Calculated properties

With r²SCAN ΔSCF on r²SCAN+rVV10 geometries, we obtain for a surface Zn atom (bonded to 3 O, and to O of the adsorbate; 1.5 Å below the adsorbate-free surface's top heavy atom) beside the adsorbed product of the step O-Sn(iPr)(NMe2)2* + H2O → O-Sn(iPr)(NMe2)(OH)* + HNMe2 (earlier: Sn(iPr)(NMe2)3 binds at O-H and loses NMe2 as HNMe2) on hydroxylated wurtzite ZnO(0001) with a bridging OH density of 5.6 × 10¹⁴ cm⁻² (coverage 0.92 per nm²) (remark: its lab check passed, but had no case like this; the slab has an unscreened polarization field; the slab's own field lowers the top's lines by roughly 0.2 eV against the substrate's; its calibration, in a metal, may not carry over; the product may have lower forms) an E_B(Zn 2p3/2) (adsorbate-free surface E_vac = 0, calibrated to one experimental line) of 1023.99 eV.